{"formula": "monoclinic Rb2HfBr4I2", "sg": "#12", "xc": "DFT-PBEsol", "Debye temperature (elastic) [K]": 81.95}
{"formula": "Ga4InSb5", "sg": "Imm2", "xc": "DFT-PBEsol", "Debye temperature (elastic) [K]": 238.1}
{"formula": "orthorhombic ScIr2AgB2", "sg": "#65", "xc": "DFT-PBEsol", "Debye temperature (elastic) [K]": 390.8}
{"formula": "trigonal KScS2", "sg": "#164", "xc": "DFT-PBEsol", "Debye temperature (elastic) [K]": 393.7}
{"formula": "orthorhombic KNa2AuS2", "sg": "#58", "xc": "DFT-PBEsol", "Debye temperature (elastic) [K]": 151.5}
{"formula": "tetragonal AlGe2Sb", "sg": "#122", "xc": "DFT-PBEsol", "Debye temperature (elastic) [K]": 296.9}
{"formula": "hexagonal InVSe2", "sg": "#187", "xc": "DFT-PBEsol", "Debye temperature (elastic) [K]": 246.4}
{"formula": "orthorhombic HfTi2Ag2NiAl3", "sg": "#38", "xc": "DFT-PBEsol", "Debye temperature (elastic) [K]": 349.8}
{"formula": "tetragonal NaLiIn2Se4", "sg": "#82", "xc": "DFT-PBEsol", "Debye temperature (elastic) [K]": 162.7}
{"formula": "BaSrBiF", "sg": "P4/nmm", "xc": "DFT (LDA)", "Debye temperature (elastic) [K]": 165.1}
{"formula": "TiNbRu2", "sg": "P4/mmm", "xc": "HSE12", "Debye temperature (elastic) [K]": 478.6}
{"formula": "SrHfP2O8", "sg": "P-3", "xc": "DFT-PBEsol", "Debye temperature (elastic) [K]": 408.1}
{"formula": "orthorhombic Ni2CuAl3", "sg": "#65", "xc": "DFT-PBEsol", "Debye temperature (elastic) [K]": 496.4}
{"formula": "rhombohedral Mg2Cd2ZnTe5", "sg": "#160", "xc": "DFT-PBEsol", "Debye temperature (elastic) [K]": 175.6}
{"formula": "orthorhombic Rb2CaClI3", "sg": "#71", "xc": "DFT-PBEsol", "Debye temperature (elastic) [K]": 121.8}
{"formula": "trigonal LiYS2", "sg": "#164", "xc": "DFT-PBEsol", "Debye temperature (elastic) [K]": 354.4}
{"formula": "trigonal La2O2Te", "sg": "#164", "xc": "DFT-r2SCAN", "Debye temperature (elastic) [K]": 313.3}
{"formula": "tetragonal Sc2SbSe", "sg": "#123", "xc": "DFT (LDA)", "Debye temperature (elastic) [K]": 351.7}
{"formula": "triclinic CsTaOBrCl3", "sg": "#1", "xc": "DFT-PBEsol", "Debye temperature (elastic) [K]": 138.7}
{"formula": "BaInGeH", "sg": "P3m1", "xc": "HISS", "Debye temperature (elastic) [K]": 283.2}
{"formula": "LaYGeSe", "sg": "R3m", "xc": "DFT-PBEsol", "Debye temperature (elastic) [K]": 273.7}
{"formula": "In2AsSb", "sg": "Pmm2", "xc": "DFT-PBEsol", "Debye temperature (elastic) [K]": 212.9}
{"formula": "monoclinic Sc2InAlN4", "sg": "#6", "xc": "DFT-PBEsol", "Debye temperature (elastic) [K]": 478.5}
{"formula": "tetragonal Zr2CO", "sg": "#123", "xc": "DFT-PBEsol", "Debye temperature (elastic) [K]": 635.0}
{"formula": "In2Al2As3Bi", "sg": "Pmm2", "xc": "DFT-PBEsol", "Debye temperature (elastic) [K]": 244.0}
{"formula": "tetragonal Mg2HgZnSe4", "sg": "#115", "xc": "BEEF-vdW", "Debye temperature (elastic) [K]": 204.8}
{"formula": "orthorhombic Al3PAs2", "sg": "#36", "xc": "GFN1-xTB (tight binding)", "Debye temperature (elastic) [K]": 366.6}
{"formula": "ScZnCoGa", "sg": "F-43m", "xc": "DFT-PBEsol", "Debye temperature (elastic) [K]": 313.8}
{"formula": "trigonal Sr3STe2", "sg": "#164", "xc": "DFT (LDA)", "Debye temperature (elastic) [K]": 247.6}
{"formula": "LaAuGa", "sg": "Imm2", "xc": "PET-OMat-S (machine-learned potential)", "Debye temperature (elastic) [K]": 218.4}
{"formula": "hexagonal SrPdZn", "sg": "#187", "xc": "DFT-PBEsol", "Debye temperature (elastic) [K]": 216.7}
{"formula": "tetragonal RbAgH3", "sg": "#139", "xc": "DFT-PBEsol", "Debye temperature (elastic) [K]": 206.8}